free-standing single layer of 2H-WS2 with one W atom removed / dielectric-dependent range-separated hybrid r2SCAN / most stable charge with Fermi level in mid gap 0.00 e / highest stable charge 1 e / lowest stable charge -2 e
substrate-free 1L 2H-MoSe2 with one Cu adatom / r2SCAN+rVV10 / most stable charge with Fermi level in mid gap 1 e
interstitial Co inside the layer in free-standing monolayer 2H-WSe2 / dielectric-dependent range-separated hybrid r2SCAN / most stable charge with Fermi level in mid gap 0.00 e / highest stable charge 1 e / lowest stable charge -1 e
Ti on S's site in free-standing monolayer 2H-MoS2 / rev-vdW-DF2 / most stable charge with Fermi level in mid gap 0.00 e
Se atom at an interstitial site inside a suspended 1T-PtSe2 monolayer / rev-vdW-DF2 (remark: a further charge may be stable) / most stable charge with Fermi level in mid gap 0.00 e
substitutional Ag on the B site (Ag_B) in freestanding monolayer h-BN / rev-vdW-DF2 / most stable charge with Fermi level in mid gap 0.00 e
Hf-site Se in free-standing 1T-HfSe2 single layer / r2SCAN+rVV10 / most stable charge with Fermi level in mid gap 0.00 e
P substituting for Mo in free-standing monolayer 2H-MoTe2 / r2SCAN+rVV10 / most stable charge with Fermi level in mid gap 0.00 e